Formula & Symmetry & System & Functional & Calculated band-gap energy [eV] \\
\hline
In2SeS & R3m & sheet, 2 layers & RPBE+D3 & 1.3 \\